Simulation summary

crystal; space group; system; functional; result
Be2La2O5; C2/c; -; DD-r2SCANH; "calculated widest gap near the Fermi level 6.649 eV; calculated gap between filled and empty levels 6.649 eV"
rhombohedral InGa3AsSb3; R3m; (11-20) slab, 6.5 Å thick film; DFT-LDA; ionization energy 4.88 eV
monoclinic CdIn2S2Se2; C2; neutral missing In atom (v(In)) (site 1 of 2), 35-atom supercell; r2SCAN meta-GGA; "mean outward shift of the defect site's first shell of neighbours -0.522 Å; largest shift of a host atom 1.091 Å"
Rb2NaMnF6; -; (100) film, about 12 Å thick, with Cl for the outermost F; HSE06 hybrid DFT; ionization energy 6.59 eV